DFT results

At the DFT (r2SCAN) level, BaSiO$_3$ in P2$_1$2$_1$2$_1$ (+2.4% equibiaxial strain in (001), other strain components zero) shows an absorption edge at α = 10 μm⁻¹ of 6.356 eV, a R(589 nm) of 6.783 %, a real part of the complex refractive index at 589 nm of 1.704, an imaginary part of the refractive index at 589 nm of 0.000, a real part of the complex refractive index at 193 nm of 2.146 and an imaginary part of the refractive index at 193 nm of 0.169. Experiment gives unstrained BaSiO3 (P212121) a refractive index of 1.67. At the hybrid DFT (HSE06) level, ordered Ti$_{0.5}$Zr$_{0.5}$O$_2$ in C2/m (uniaxial [001] strain of +1.5%) shows an absorption edge at α = 10 μm⁻¹ of 5.037 eV, a R(589 nm) of 12.83 %, a real part of the complex refractive index at 589 nm of 2.116, an imaginary part of the refractive index at 589 nm of 0.000, a real part of the complex refractive index at 193 nm of 2.182 and an imaginary part of the refractive index at 193 nm of 1.285. Experimentally, Ti0.5Zr0.5O2 (Pbcn) has a refractive index of 2.2 (film, at 500 nm). According to hybrid DFT (HSE06), TiSn$_3$S$_6$Se$_2$ in R$\bar{3}$m has an absorption edge at α = 10 μm⁻¹ of 1.737 eV, a R(589 nm) of 30.28 %, a real part of the complex refractive index at 589 nm of 3.253, an imaginary part of the refractive index at 589 nm of 0.757, a real part of the complex refractive index at 193 nm of 2.361 and an imaginary part of the refractive index at 193 nm of 2.168. According to HSE06+D3(BJ), TiZr$_2$S$_5$Se in Cm (-2.25% equibiaxial strain in (001), other strain components zero) has an absorption edge at α = 10 μm⁻¹ of 1.863 eV, a R(589 nm) of 40.04 %, a real part of the complex refractive index at 589 nm of 4.173, an imaginary part of the refractive index at 589 nm of 1.037, a real part of the complex refractive index at 193 nm of 2.332 and an imaginary part of the refractive index at 193 nm of 1.812. According to DFT (r2SCAN), ordered InTa$_{0.5}$Nb$_{0.5}$O$_4$ in P2 has an absorption edge at α = 10 μm⁻¹ of 4.377 eV, a R(589 nm) of 14.79 %, a real part of the complex refractive index at 589 nm of 2.250, an imaginary part of the refractive index at 589 nm of 0.000 and a real part of the complex refractive index at 193 nm of 2.117. According to evGW0@r2SCAN, HIrS$_2$ in Pmn2$_1$ has an absorption edge at α = 10 μm⁻¹ of 2.104 eV, a real part of the complex refractive index at 193 nm of 1.959 and an imaginary part of the refractive index at 193 nm of 1.320. At the TASK level, AgH4WNTe4 in I-4 shows an absorption edge at α = 10 μm⁻¹ of 1.345 eV, a R(589 nm) of 27.26 %, a real part of the complex refractive index at 589 nm of 2.749, an imaginary part of the refractive index at 589 nm of 1.031, a real part of the complex refractive index at 193 nm of 1.881 and an imaginary part of the refractive index at 193 nm of 0.978. At the DFT (PBEsol) level, Zr4Au4AlGa3 in P-43m (remark: doubtful: the k-mesh, or the interpolation on it, may be too coarse) shows an absorption edge at α = 10 μm⁻¹ of 0.911 eV. According to GW (G0W0 from r2SCAN), epsilon-Bi$_2$O$_3$ in Pccn (uniaxial [100] strain of +2%) has an absorption edge at α = 10 μm⁻¹ of 4.133 eV, a R(589 nm) of 15.58 %, a real part of the complex refractive index at 589 nm of 2.304, an imaginary part of the refractive index at 589 nm of 0.000, a real part of the complex refractive index at 193 nm of 2.458 and an imaginary part of the refractive index at 193 nm of 1.532. Experimentally, unstrained Bi2O3 (P21/c) has a refractive index of 2.48 (at 580 nm). At the WC level, LuSeH in P$\bar{6}$m2 shows an absorption edge at α = 10 μm⁻¹ of 2.904 eV, a R(589 nm) of 31.31 %, a real part of the complex refractive index at 589 nm of 3.523, an imaginary part of the refractive index at 589 nm of 0.235, a real part of the complex refractive index at 193 nm of 2.004 and an imaginary part of the refractive index at 193 nm of 2.439. At the DSH level, TiSHI in R3m shows an absorption edge at α = 10 μm⁻¹ of 2.274 eV, a R(589 nm) of 34.75 %, a real part of the complex refractive index at 589 nm of 3.872, an imaginary part of the refractive index at 589 nm of 0.034, a real part of the complex refractive index at 193 nm of 1.255 and an imaginary part of the refractive index at 193 nm of 1.772. According to hybrid DFT (HSE06), Ca$_3$Mg$_2$Cu$_2$P$_4$ in P$\bar{3}$m1 has an absorption edge at α = 10 μm⁻¹ of 2.616 eV, a R(589 nm) of 31.19 %, a real part of the complex refractive index at 589 nm of 3.529, an imaginary part of the refractive index at 589 nm of 0.044, a real part of the complex refractive index at 193 nm of 1.969 and an imaginary part of the refractive index at 193 nm of 2.280. At the r2SCAN+rVV10 level, GeH4 in P212121 shows an absorption edge at α = 10 μm⁻¹ of 6.796 eV, a R(589 nm) of 6.720 %, a real part of the complex refractive index at 589 nm of 1.700, an imaginary part of the refractive index at 589 nm of 0.000, a real part of the complex refractive index at 193 nm of 2.383 and an imaginary part of the refractive index at 193 nm of 0.034. At the HSE06+D3 level, AuS$_2$Cl in C222$_1$ shows an absorption edge at α = 10 μm⁻¹ of 1.992 eV, a R(589 nm) of 37.05 %, a real part of the complex refractive index at 589 nm of 3.913, an imaginary part of the refractive index at 589 nm of 0.853, a real part of the complex refractive index at 193 nm of 2.110 and an imaginary part of the refractive index at 193 nm of 0.843. According to DFT (r2SCAN), ordered In$_{0.25}$Ga$_{0.5}$Al$_{0.25}$Sb in Fmm2 has an absorption edge at α = 10 μm⁻¹ of 1.661 eV, a R(589 nm) of 42.55 %, a real part of the complex refractive index at 589 nm of 4.273, an imaginary part of the refractive index at 589 nm of 1.395, a real part of the complex refractive index at 193 nm of 0.780 and an imaginary part of the refractive index at 193 nm of 2.236. At the rev-vdW-DF2 level, SnMgSe$_2$ in Pmmn (remark: doubtful) shows an absorption edge at α = 10 μm⁻¹ of 1.158 eV and an imaginary part of the refractive index at 589 nm of 2.632.